Relaxed structures from a DFT study of Cl on Se's site beside Cl on Se's site across the layer in free-standing monolayer 2H-WSe2

They can include metastable forms and reference structures, such as a clean host or a free molecule. Learned potentials proposed many of the starting structures, and made any amorphous part.

A slab (Cl2Se70W36, charge -2), relaxed in HSE06:
108
Lattice="19.7233 0 0 -9.8616 17.0809 0 0 0 19" pbc="T T F"
Cl -0.006 1.897 7.507
Se 6.569 1.885 7.82
Se 9.864 1.895 7.843
Se 13.163 1.899 7.829
Se -1.671 4.727 7.82
Se 8.21 4.736 7.843
Se 11.497 4.739 7.842
Se 14.774 4.758 7.835
Se -3.284 7.59 7.833
Se 0.002 7.562 7.842
Se 3.275 7.593 7.821
Se 6.563 7.589 7.843
Se 9.855 7.588 7.843
Se 13.145 7.594 7.84
Se -4.931 10.438 7.845
Se -1.64 10.432 7.844
Se 1.646 10.439 7.843
Se 4.931 10.442 7.844
Se 8.21 10.434 7.842
Se 11.506 10.434 7.84
Se -6.573 13.288 7.834
Se -3.29 13.291 7.844
Se 0.008 13.289 7.841
Se 3.305 13.3 7.845
Se 6.583 13.298 7.83
Se 9.864 13.264 7.836
Se -8.244 16.116 7.817
Se -4.953 16.147 7.842
Se -1.641 16.132 7.843
Se 1.666 16.139 7.845
Se 4.984 16.162 7.842
Se 3.213 1.93 7.888
Se 16.524 1.975 7.906
Se 1.637 4.665 7.885
Se 4.919 4.737 7.851
Se 8.332 16.173 7.909
W 6.572 0.007 9.5
W 9.872 -0.001 9.501
W 13.18 0.011 9.501
W 16.487 0.032 9.502
W 0.175 0.193 9.502
W 1.348 2.682 9.5
W 4.966 2.838 9.5
W 8.206 2.828 9.5
W 11.515 2.837 9.501
W -1.392 2.891 9.501
W 14.767 2.882 9.501
W -0.05 5.666 9.5
W 3.298 5.727 9.5
W 6.567 5.689 9.5
W 9.856 5.688 9.5
W 13.137 5.698 9.501
W 16.401 5.704 9.501
W -4.926 8.535 9.5
W -1.639 8.529 9.5
W 1.648 8.533 9.5
W 4.91 8.539 9.5
W 8.21 8.538 9.501
W 11.502 8.539 9.501
W -6.576 11.394 9.501
W -3.285 11.388 9.5
W 0.003 11.39 9.5
W 3.292 11.396 9.501
W 6.572 11.401 9.501
W 9.86 11.375 9.501
W -4.937 14.243 9.501
W -1.639 14.234 9.5
W 1.655 14.24 9.501
W 8.236 14.196 9.502
W 11.498 14.201 9.501
W 4.957 14.255 9.501
W -6.624 17.046 9.501
Se 3.213 1.931 11.113
Se 16.525 1.976 11.096
Se 1.637 4.666 11.116
Se 4.919 4.737 11.149
Se 8.332 16.173 11.095
Se 6.569 1.886 11.18
Se 9.864 1.895 11.158
Se 13.163 1.899 11.173
Se -1.67 4.727 11.181
Se 8.21 4.736 11.157
Se 11.497 4.739 11.16
Se 14.774 4.758 11.166
Se -3.284 7.59 11.168
Se 0.002 7.562 11.159
Se 3.274 7.592 11.18
Se 6.563 7.588 11.157
Se 9.855 7.588 11.158
Se 13.145 7.594 11.161
Se -4.931 10.438 11.156
Se -1.64 10.432 11.157
Se 1.645 10.438 11.157
Se 4.93 10.441 11.158
Se 8.21 10.434 11.16
Se 11.506 10.434 11.162
Se -6.573 13.288 11.167
Se -3.29 13.29 11.158
Se 0.008 13.289 11.16
Se 3.305 13.3 11.157
Se 6.583 13.297 11.173
Se 9.864 13.263 11.166
Se -8.243 16.115 11.186
Se -4.953 16.147 11.159
Se -1.641 16.132 11.158
Se 1.665 16.139 11.157
Se 4.983 16.162 11.161
Cl -0.005 1.896 11.493

A slab (Cl2Se70W36, charge -2), relaxed in HSE06:
108
Lattice="19.7233 0 0 -9.8616 17.0809 0 0 0 19" pbc="T T F"
Cl 0.016 1.797 7.458
Se -8.191 16.075 7.541
Se 6.556 1.896 7.648
Se 11.509 10.428 7.649
Se -6.56 13.27 7.633
Se 6.57 13.282 7.635
Se 9.862 13.26 7.618
Se -4.932 16.146 7.633
Se 8.232 16.122 7.598
Se 9.862 1.896 7.669
Se 13.169 1.903 7.66
Se 3.164 1.972 7.745
Se -1.64 4.701 7.725
Se 4.923 4.739 7.681
Se 8.212 4.735 7.671
Se 11.499 4.738 7.671
Se 14.782 4.752 7.678
Se 0.001 7.545 7.705
Se -3.274 7.586 7.672
Se 3.268 7.585 7.668
Se 6.563 7.585 7.672
Se 9.856 7.585 7.665
Se 13.15 7.589 7.669
Se -4.922 10.43 7.663
Se -1.634 10.421 7.679
Se 1.643 10.425 7.681
Se 4.926 10.433 7.667
Se 8.21 10.429 7.653
Se -3.277 13.281 7.652
Se 0.009 13.282 7.665
Se 3.294 13.291 7.66
Se -1.639 16.133 7.662
Se 1.66 16.138 7.667
Se 4.962 16.164 7.653
Se 16.554 1.996 7.759
Se 1.62 4.666 7.759
W 0.099 0.036 9.147
W 6.567 0.006 9.313
W 13.173 0.01 9.324
W 16.495 0.012 9.297
W 4.954 2.847 9.336
W 8.205 2.828 9.326
W 11.513 2.835 9.329
W 14.767 2.873 9.345
W 3.318 5.719 9.347
W 6.572 5.686 9.332
W 9.857 5.688 9.327
W 13.136 5.695 9.333
W -4.923 8.539 9.33
W -1.64 8.529 9.349
W 4.914 8.538 9.332
W 8.214 8.541 9.322
W 11.501 8.543 9.321
W -6.575 11.389 9.309
W -3.285 11.39 9.322
W 0.004 11.389 9.333
W 3.292 11.394 9.327
W 6.577 11.398 9.313
W 9.864 11.382 9.301
W -4.93 14.242 9.296
W -1.64 14.232 9.318
W 1.653 14.237 9.323
W 8.234 14.229 9.27
W 11.503 14.232 9.268
W 4.948 14.252 9.307
W -6.63 17.035 9.267
W 0.007 17.079 9.324
W 1.297 2.743 9.411
W -1.365 2.855 9.425
W -0.025 5.676 9.395
W 16.391 5.716 9.351
W 1.644 8.53 9.35
Se 3.192 1.897 10.929
Se 16.511 1.936 10.948
Se 9.866 13.295 10.941
Se -4.972 16.145 10.948
Se -8.273 16.167 10.929
Se 8.341 16.192 10.881
Se 6.563 1.879 11.001
Se 9.859 1.891 10.984
Se 13.155 1.891 11.005
Se -1.704 4.747 11.04
Se 1.677 4.704 11.005
Se 4.935 4.734 10.995
Se 8.216 4.733 10.986
Se 11.494 4.738 10.989
Se 14.765 4.754 11.006
Se -3.295 7.603 11.014
Se 0 7.585 11.029
Se 3.287 7.595 11.019
Se 6.573 7.592 10.986
Se 9.857 7.593 10.982
Se 13.141 7.599 10.987
Se -4.936 10.448 10.978
Se -1.645 10.444 10.992
Se 1.65 10.446 10.993
Se 4.94 10.448 10.981
Se 8.22 10.447 10.971
Se 11.503 10.448 10.972
Se -6.586 13.306 10.952
Se -3.298 13.297 10.972
Se 0.005 13.294 10.985
Se 3.309 13.302 10.977
Se 6.601 13.314 10.961
Se -1.651 16.131 10.975
Se 1.661 16.136 10.981
Se 4.988 16.155 10.965
Cl -0.037 2.2 11.542

A slab (Cl2Se70W36, charge -2, net moment 2 μB), relaxed in HSE06:
108
Lattice="19.7233 0 0 -9.8616 17.0809 0 0 0 19" pbc="T T F"
Cl 0 1.897 7.537
Se 6.561 1.894 7.828
Se 9.859 1.896 7.844
Se 13.152 1.892 7.829
Se 16.465 1.938 7.85
Se 8.221 4.74 7.842
Se 11.504 4.741 7.841
Se 4.943 4.751 7.838
Se 14.781 4.751 7.838
Se -3.278 7.58 7.828
Se -0.002 7.554 7.839
Se 3.282 7.591 7.829
Se 6.573 7.594 7.841
Se 9.862 7.591 7.842
Se 13.151 7.595 7.842
Se -4.928 10.435 7.844
Se -1.641 10.43 7.844
Se 1.642 10.427 7.844
Se 4.932 10.441 7.844
Se 8.214 10.437 7.842
Se 11.509 10.437 7.841
Se -6.571 13.289 7.829
Se -3.295 13.291 7.844
Se 0 13.284 7.841
Se 3.294 13.29 7.844
Se 6.579 13.297 7.828
Se 9.862 13.27 7.838
Se -1.651 16.134 7.844
Se 1.654 16.135 7.844
Se 4.966 16.148 7.84
Se -4.962 16.153 7.84
Se 3.208 1.951 7.894
Se -1.65 4.649 7.894
Se 1.665 4.698 7.85
Se -8.268 16.135 7.85
Se 8.305 16.173 7.894
W 6.56 0.008 9.5
W 9.863 -0.002 9.501
W 13.168 0.003 9.501
W 16.45 0.044 9.501
W 0.09 0.244 9.501
W -1.478 2.646 9.501
W 1.388 2.801 9.5
W 8.205 2.836 9.5
W 11.511 2.837 9.501
W 4.958 2.87 9.5
W 14.76 2.868 9.501
W 0.033 5.661 9.5
W 3.323 5.71 9.5
W 6.581 5.696 9.5
W 9.863 5.691 9.5
W 13.144 5.696 9.5
W 16.402 5.704 9.501
W -4.915 8.533 9.5
W -1.644 8.523 9.5
W 1.637 8.522 9.5
W 4.921 8.539 9.5
W 8.217 8.54 9.5
W 11.507 8.541 9.5
W -6.569 11.396 9.5
W -3.286 11.387 9.5
W 0.002 11.385 9.5
W 3.287 11.387 9.5
W 6.573 11.403 9.5
W 9.862 11.379 9.5
W -4.943 14.248 9.5
W -1.645 14.233 9.5
W 1.645 14.235 9.501
W 4.946 14.241 9.501
W 8.226 14.198 9.501
W 11.503 14.194 9.501
W -6.619 17.069 9.5
Se 3.208 1.951 11.107
Se -1.65 4.649 11.107
Se 8.305 16.173 11.107
Se 6.561 1.894 11.173
Se 9.859 1.896 11.157
Se 13.152 1.893 11.172
Se 16.465 1.938 11.151
Se 1.665 4.698 11.151
Se 8.221 4.74 11.159
Se 11.504 4.741 11.16
Se 4.943 4.751 11.163
Se 14.781 4.751 11.163
Se -3.278 7.58 11.173
Se -0.002 7.554 11.162
Se 3.282 7.591 11.172
Se 6.573 7.594 11.16
Se 9.862 7.591 11.159
Se 13.151 7.595 11.159
Se -4.928 10.435 11.157
Se -1.641 10.429 11.157
Se 1.642 10.427 11.157
Se 4.932 10.441 11.157
Se 8.214 10.437 11.159
Se 11.509 10.437 11.16
Se -6.571 13.289 11.172
Se -3.295 13.291 11.157
Se 0 13.284 11.16
Se 3.294 13.29 11.157
Se 6.579 13.297 11.173
Se 9.862 13.27 11.163
Se -8.268 16.135 11.151
Se -1.651 16.134 11.157
Se 1.654 16.135 11.157
Se 4.966 16.148 11.161
Se -4.962 16.153 11.161
Cl -0.001 1.897 11.463

A slab (Cl2Se70W36, charge +2), relaxed in HSE06:
108
Lattice="19.7233 0 0 -9.8616 17.0809 0 0 0 19" pbc="T T F"
Se 3.281 1.91 7.83
Se 6.575 1.9 7.834
Se 9.862 1.899 7.837
Se 13.148 1.9 7.837
Se 16.441 1.91 7.832
Se -1.653 4.733 7.831
Se 1.651 4.733 7.83
Se 4.934 4.747 7.835
Se 8.219 4.746 7.834
Se 11.504 4.746 7.835
Se 14.788 4.746 7.837
Se -3.291 7.59 7.835
Se 0 7.575 7.842
Se 3.29 7.59 7.835
Se 6.576 7.592 7.834
Se 9.861 7.591 7.836
Se 13.146 7.591 7.834
Se -4.933 10.437 7.837
Se -1.644 10.434 7.836
Se 1.644 10.434 7.837
Se 4.932 10.437 7.838
Se 8.219 10.436 7.835
Se 11.504 10.436 7.835
Se -6.578 13.282 7.835
Se -3.291 13.286 7.836
Se 0 13.285 7.838
Se 3.291 13.287 7.838
Se 6.576 13.283 7.837
Se 9.861 13.28 7.838
Se -8.232 16.129 7.831
Se -4.945 16.139 7.842
Se -1.647 16.134 7.836
Se 1.647 16.134 7.838
Se 4.944 16.139 7.845
Se 8.231 16.129 7.832
Cl -0.001 1.897 7.958
W 3.254 0.018 9.499
W 6.569 0.006 9.498
W 9.861 0.001 9.499
W 13.154 0.006 9.501
W 16.469 0.018 9.502
W 4.925 2.845 9.498
W 14.797 2.846 9.501
W 1.656 2.854 9.499
W 8.216 2.851 9.498
W 11.507 2.851 9.5
W 18.066 2.854 9.501
W -3.285 5.69 9.5
W 0 5.655 9.499
W 3.284 5.689 9.498
W 6.577 5.695 9.498
W 9.861 5.693 9.499
W 13.146 5.695 9.5
W -1.647 8.532 9.499
W 1.647 8.532 9.499
W 4.933 8.536 9.499
W 8.218 8.54 9.5
W 11.505 8.54 9.5
W 14.789 8.536 9.499
W -3.289 11.386 9.499
W 0 11.383 9.499
W 3.288 11.386 9.5
W 6.579 11.386 9.501
W 9.861 11.384 9.5
W 13.144 11.386 9.499
W -8.22 14.238 9.5
W -4.94 14.235 9.499
W -1.648 14.236 9.499
W 1.647 14.236 9.5
W 4.939 14.235 9.501
W 8.22 14.238 9.502
W 9.861 17.065 9.501
Cl 0 1.898 11.043
Se 3.282 1.91 11.168
Se 6.575 1.9 11.162
Se 9.861 1.899 11.161
Se 13.147 1.901 11.165
Se 16.441 1.911 11.17
Se -1.652 4.734 11.169
Se 1.652 4.734 11.168
Se 4.934 4.746 11.161
Se 8.219 4.746 11.164
Se 11.503 4.746 11.164
Se 14.788 4.747 11.163
Se -3.29 7.591 11.163
Se 0 7.576 11.155
Se 3.29 7.59 11.163
Se 6.576 7.591 11.164
Se 9.861 7.591 11.163
Se 13.146 7.592 11.164
Se -4.932 10.437 11.161
Se -1.644 10.434 11.161
Se 1.643 10.434 11.162
Se 4.932 10.436 11.162
Se 8.219 10.435 11.165
Se 11.505 10.435 11.165
Se -6.576 13.282 11.163
Se -3.291 13.286 11.161
Se -0.001 13.284 11.16
Se 3.29 13.286 11.163
Se 6.576 13.282 11.165
Se 9.862 13.28 11.164
Se -8.231 16.129 11.169
Se -4.944 16.139 11.155
Se -1.647 16.134 11.161
Se 1.646 16.134 11.163
Se 4.944 16.139 11.158
Se 8.232 16.13 11.17

A slab (Cl2Se70W36, charge +1, net moment 1 μB), relaxed in HSE06:
108
Lattice="19.7233 0 0 -9.8616 17.0809 0 0 0 19" pbc="T T F"
Cl -0.002 1.898 7.758
Se 6.568 1.899 7.834
Se 9.862 1.899 7.837
Se 13.157 1.899 7.836
Se 4.937 4.747 7.829
Se 8.22 4.744 7.835
Se 11.505 4.744 7.836
Se 14.788 4.746 7.83
Se -3.285 7.583 7.835
Se 0.001 7.569 7.836
Se 3.286 7.584 7.834
Se 6.576 7.591 7.835
Se 9.862 7.591 7.834
Se 13.149 7.591 7.836
Se -4.932 10.436 7.837
Se -1.643 10.431 7.839
Se 1.645 10.431 7.839
Se 4.934 10.437 7.837
Se 8.219 10.437 7.836
Se 11.506 10.436 7.836
Se -6.58 13.289 7.835
Se -3.293 13.287 7.839
Se 0.001 13.284 7.837
Se 3.294 13.287 7.839
Se 6.58 13.289 7.835
Se 9.862 13.278 7.83
Se -4.95 16.142 7.836
Se -1.649 16.135 7.839
Se 1.65 16.135 7.839
Se 4.95 16.142 7.837
Se 3.252 1.919 7.85
Se 16.471 1.919 7.851
Se -1.645 4.703 7.851
Se 1.647 4.702 7.851
Se -8.255 16.15 7.851
Se 8.256 16.15 7.853
W 3.263 0.013 9.499
W 6.561 0.004 9.498
W 9.862 0.003 9.498
W 13.163 0.004 9.499
W 16.461 0.013 9.5
W 0.001 0.128 9.5
W -1.534 2.783 9.5
W 1.533 2.781 9.499
W 8.214 2.847 9.498
W 11.51 2.846 9.498
W 4.933 2.863 9.498
W 14.792 2.863 9.499
W 0.001 5.664 9.499
W 3.304 5.686 9.498
W 6.575 5.693 9.497
W 9.862 5.694 9.498
W 13.15 5.693 9.498
W 16.422 5.685 9.499
W -4.929 8.535 9.498
W -1.64 8.525 9.498
W 1.642 8.525 9.498
W 4.93 8.535 9.498
W 8.219 8.539 9.498
W 11.505 8.539 9.498
W -6.577 11.39 9.498
W -3.29 11.384 9.498
W 0 11.383 9.498
W 3.291 11.384 9.498
W 6.578 11.39 9.498
W 9.862 11.386 9.498
W -4.942 14.243 9.498
W -1.646 14.235 9.498
W 1.647 14.235 9.498
W 4.943 14.242 9.499
W 8.232 14.223 9.5
W 11.492 14.223 9.499
Se 3.253 1.92 11.147
Se 16.47 1.919 11.148
Se -1.645 4.703 11.147
Se 1.647 4.703 11.146
Se -8.254 16.15 11.148
Se 8.256 16.15 11.147
Cl -0.001 1.899 11.242
Se 6.568 1.899 11.161
Se 9.862 1.899 11.159
Se 13.156 1.899 11.163
Se 4.937 4.747 11.167
Se 8.219 4.744 11.16
Se 11.505 4.744 11.161
Se 14.787 4.747 11.168
Se -3.285 7.584 11.162
Se 0.001 7.569 11.161
Se 3.287 7.584 11.162
Se 6.576 7.591 11.16
Se 9.862 7.59 11.161
Se 13.149 7.591 11.161
Se -4.932 10.436 11.159
Se -1.643 10.431 11.157
Se 1.644 10.431 11.157
Se 4.933 10.436 11.159
Se 8.219 10.436 11.161
Se 11.506 10.436 11.161
Se -6.579 13.289 11.162
Se -3.292 13.287 11.157
Se 0 13.284 11.159
Se 3.293 13.287 11.158
Se 6.58 13.288 11.163
Se 9.862 13.277 11.168
Se -4.949 16.142 11.161
Se -1.649 16.134 11.157
Se 1.649 16.134 11.158
Se 4.95 16.142 11.162

A slab (Cl2Se70W36, charge +1, net moment 1 μB), relaxed in HSE06:
108
Lattice="19.7233 0 0 -9.8616 17.0809 0 0 0 19" pbc="T T F"
Se 3.27 1.903 7.835
Se 6.57 1.899 7.837
Se 9.86 1.9 7.839
Se 13.149 1.903 7.838
Se 16.437 1.913 7.844
Se 1.64 4.727 7.835
Se 4.926 4.742 7.84
Se 8.215 4.745 7.837
Se 11.504 4.748 7.838
Se -1.653 4.768 7.799
Se 14.79 4.752 7.839
Se -3.291 7.597 7.839
Se 0 7.583 7.845
Se 3.286 7.587 7.837
Se 6.573 7.589 7.837
Se 9.86 7.591 7.838
Se 13.147 7.594 7.836
Se -4.929 10.439 7.837
Se -1.642 10.439 7.837
Se 1.645 10.437 7.838
Se 4.932 10.436 7.839
Se 8.22 10.436 7.838
Se 11.507 10.435 7.835
Se -6.571 13.278 7.839
Se -3.285 13.286 7.837
Se 0.003 13.287 7.84
Se 3.292 13.287 7.839
Se 6.58 13.283 7.837
Se 9.867 13.28 7.839
Se -8.199 16.11 7.796
Se -4.936 16.136 7.845
Se -1.643 16.134 7.838
Se 1.647 16.136 7.839
Se 4.94 16.137 7.839
Se 8.233 16.129 7.847
Cl -0.029 1.881 7.956
W 3.259 0.004 9.5
W 6.574 0.004 9.5
W 9.862 0.002 9.5
W 13.155 0.004 9.5
W 16.444 0.009 9.5
W 1.636 2.842 9.5
W 4.918 2.84 9.5
W 8.212 2.85 9.5
W -1.673 2.948 9.5
W 11.505 2.851 9.5
W 14.791 2.857 9.5
W -3.273 5.695 9.5
W -0.01 5.665 9.5
W 3.276 5.686 9.5
W 6.572 5.692 9.5
W 9.859 5.694 9.5
W 13.147 5.701 9.5
W -1.646 8.541 9.5
W 1.646 8.537 9.5
W 4.93 8.534 9.5
W 8.216 8.538 9.5
W 11.504 8.54 9.5
W 14.788 8.542 9.5
W -3.285 11.388 9.5
W 0.002 11.386 9.5
W 3.289 11.386 9.5
W 6.578 11.386 9.5
W 9.868 11.383 9.5
W 13.149 11.382 9.5
W -8.208 14.246 9.5
W -4.931 14.231 9.5
W -1.644 14.236 9.5
W 1.648 14.237 9.5
W 4.938 14.238 9.5
W 8.226 14.228 9.5
W -9.779 17.004 9.5
Cl -0.029 1.881 11.044
Se 3.27 1.903 11.165
Se 6.57 1.899 11.163
Se 9.86 1.9 11.161
Se 13.149 1.903 11.162
Se 16.437 1.913 11.156
Se 1.64 4.727 11.165
Se 4.926 4.742 11.16
Se 8.215 4.745 11.163
Se 11.504 4.748 11.162
Se -1.653 4.768 11.201
Se 14.79 4.752 11.161
Se -3.291 7.597 11.161
Se 0 7.583 11.155
Se 3.286 7.587 11.163
Se 6.573 7.589 11.163
Se 9.86 7.591 11.162
Se 13.147 7.594 11.165
Se -4.929 10.439 11.163
Se -1.642 10.438 11.163
Se 1.645 10.437 11.162
Se 4.932 10.436 11.161
Se 8.22 10.436 11.162
Se 11.507 10.435 11.165
Se -6.571 13.278 11.161
Se -3.285 13.286 11.163
Se 0.003 13.287 11.161
Se 3.292 13.287 11.161
Se 6.58 13.283 11.163
Se 9.867 13.28 11.161
Se -8.199 16.11 11.204
Se -4.936 16.136 11.155
Se -1.644 16.134 11.162
Se 1.647 16.136 11.161
Se 4.94 16.137 11.161
Se 8.233 16.129 11.154

A slab (Cl2Se70W36), relaxed in HSE06:
108
Lattice="19.7233 0 0 -9.8616 17.0809 0 0 0 19" pbc="T T F"
Cl -0.001 1.901 7.61
Se 6.562 1.901 7.835
Se 9.862 1.9 7.84
Se 13.162 1.901 7.835
Se 8.221 4.744 7.839
Se 11.503 4.744 7.839
Se 4.945 4.753 7.827
Se 14.779 4.753 7.828
Se -3.284 7.58 7.835
Se 0 7.559 7.836
Se 3.284 7.58 7.834
Se 6.575 7.595 7.839
Se 9.862 7.592 7.838
Se 13.149 7.594 7.839
Se -4.932 10.438 7.84
Se -1.643 10.428 7.844
Se 1.644 10.428 7.844
Se 4.933 10.438 7.84
Se 8.216 10.437 7.84
Se 11.507 10.437 7.84
Se -6.583 13.295 7.835
Se -3.296 13.291 7.844
Se 0 13.285 7.84
Se 3.297 13.291 7.844
Se 6.584 13.295 7.835
Se 9.862 13.269 7.828
Se -4.96 16.149 7.836
Se -1.653 16.137 7.844
Se 1.653 16.137 7.844
Se 4.96 16.149 7.837
Se 3.229 1.936 7.867
Se 16.494 1.936 7.868
Se -1.648 4.676 7.868
Se 1.649 4.675 7.868
Se -8.282 16.163 7.869
Se 8.282 16.163 7.87
W 3.259 0.016 9.501
W 6.552 0.006 9.5
W 9.862 0.005 9.5
W 13.171 0.006 9.501
W 16.465 0.016 9.501
W 0 0.229 9.501
W -1.449 2.734 9.5
W 1.449 2.733 9.5
W 8.212 2.843 9.5
W 11.512 2.843 9.5
W 4.942 2.881 9.5
W 14.782 2.881 9.5
W 0 5.662 9.5
W 3.322 5.687 9.5
W 6.577 5.695 9.5
W 9.862 5.695 9.5
W 13.146 5.695 9.5
W 16.402 5.687 9.5
W -4.925 8.537 9.5
W -1.638 8.518 9.5
W 1.638 8.518 9.5
W 4.925 8.537 9.5
W 8.219 8.54 9.501
W 11.505 8.54 9.501
W -6.574 11.395 9.501
W -3.291 11.385 9.5
W 0 11.384 9.5
W 3.291 11.385 9.501
W 6.575 11.395 9.501
W 9.862 11.384 9.501
W -1.646 14.236 9.5
W 1.646 14.236 9.501
W 8.242 14.207 9.501
W 11.481 14.207 9.501
W -4.948 14.25 9.501
W 4.948 14.25 9.501
Se 3.229 1.937 11.133
Se 16.494 1.937 11.133
Se -1.648 4.676 11.133
Se 1.649 4.675 11.132
Se -8.281 16.164 11.133
Se 8.282 16.163 11.133
Se 6.562 1.901 11.166
Se 9.862 1.9 11.161
Se 13.162 1.901 11.166
Se 8.221 4.744 11.161
Se 11.503 4.744 11.161
Se 4.945 4.753 11.173
Se 14.779 4.753 11.173
Se -3.283 7.58 11.166
Se 0 7.558 11.164
Se 3.284 7.58 11.166
Se 6.575 7.594 11.161
Se 9.862 7.591 11.163
Se 13.149 7.594 11.161
Se -4.932 10.438 11.161
Se -1.643 10.428 11.157
Se 1.644 10.428 11.157
Se 4.932 10.438 11.161
Se 8.216 10.437 11.162
Se 11.508 10.437 11.162
Se -6.583 13.295 11.167
Se -3.296 13.291 11.157
Se 0 13.285 11.161
Se 3.296 13.291 11.157
Se 6.583 13.294 11.167
Se 9.862 13.268 11.174
Se -4.96 16.149 11.164
Se -1.653 16.137 11.157
Se 1.653 16.137 11.157
Se 4.96 16.149 11.165
Cl -0.001 1.901 11.39

A slab (Cl2Se70W36, net moment 2 μB), relaxed in HSE06:
108
Lattice="19.7233 0 0 -9.8616 17.0809 0 0 0 19" pbc="T T F"
Se 3.33 1.866 7.786
Se 6.584 1.892 7.841
Se 9.859 1.895 7.839
Se 13.134 1.904 7.841
Se 16.39 1.914 7.807
Se 4.92 4.733 7.843
Se 8.211 4.744 7.837
Se -1.681 4.774 7.808
Se 11.491 4.75 7.838
Se 14.768 4.758 7.841
Se -3.3 7.6 7.842
Se -0.005 7.581 7.841
Se 3.281 7.575 7.837
Se 6.568 7.588 7.841
Se 9.852 7.596 7.84
Se 13.137 7.6 7.838
Se -4.93 10.44 7.839
Se -1.641 10.433 7.839
Se 1.647 10.43 7.841
Se 4.933 10.437 7.842
Se 8.218 10.446 7.841
Se 11.502 10.444 7.838
Se -6.565 13.279 7.842
Se -3.275 13.277 7.837
Se 0.009 13.279 7.841
Se 3.295 13.285 7.841
Se 6.585 13.298 7.838
Se 9.866 13.3 7.844
Se -8.169 16.109 7.787
Se -4.912 16.12 7.846
Se -1.631 16.124 7.836
Se 1.649 16.13 7.838
Se 4.937 16.141 7.841
Se 1.623 4.693 7.87
Se 8.253 16.176 7.871
Cl -0.042 1.921 7.969
W 13.148 0.001 9.501
W 16.416 0.059 9.5
W 1.76 2.742 9.5
W 4.922 2.817 9.5
W 8.22 2.848 9.5
W 11.493 2.853 9.501
W 14.78 2.852 9.5
W 17.939 2.925 9.5
W -0.061 5.68 9.5
W 3.277 5.68 9.5
W 6.568 5.685 9.5
W 9.85 5.697 9.501
W 13.128 5.705 9.501
W 16.425 5.7 9.501
W -1.645 8.539 9.501
W 1.643 8.528 9.5
W 4.923 8.533 9.501
W 8.211 8.544 9.501
W 11.496 8.548 9.501
W 14.781 8.546 9.501
W -3.282 11.384 9.501
W 0.003 11.38 9.501
W 3.29 11.385 9.501
W 6.577 11.397 9.501
W 9.865 11.396 9.501
W 13.148 11.384 9.501
W -4.915 14.221 9.501
W -1.635 14.229 9.501
W 1.651 14.233 9.501
W 4.941 14.24 9.501
W 8.225 14.248 9.501
W -8.197 14.256 9.501
W -9.711 17.032 9.5
W -6.569 17.077 9.5
W -3.268 17.073 9.5
W 0.005 17.077 9.501
Cl -0.041 1.921 11.03
Se 1.623 4.692 11.13
Se 8.253 16.176 11.13
Se 3.33 1.867 11.213
Se 6.584 1.892 11.159
Se 9.859 1.895 11.162
Se 13.134 1.904 11.16
Se 16.391 1.914 11.194
Se 4.92 4.732 11.157
Se 8.21 4.744 11.164
Se 11.491 4.75 11.163
Se -1.68 4.773 11.192
Se 14.768 4.758 11.161
Se -3.3 7.6 11.16
Se -0.005 7.58 11.16
Se 3.281 7.575 11.163
Se 6.567 7.587 11.16
Se 9.852 7.596 11.162
Se 13.137 7.6 11.164
Se -4.93 10.44 11.163
Se -1.64 10.433 11.164
Se 1.647 10.43 11.161
Se 4.933 10.436 11.16
Se 8.218 10.445 11.161
Se 11.502 10.444 11.165
Se -6.565 13.279 11.16
Se -3.275 13.277 11.165
Se 0.009 13.279 11.161
Se 3.295 13.285 11.161
Se 6.585 13.298 11.164
Se 9.866 13.3 11.158
Se -8.169 16.11 11.214
Se -4.912 16.121 11.155
Se -1.631 16.124 11.165
Se 1.649 16.131 11.163
Se 4.937 16.141 11.16
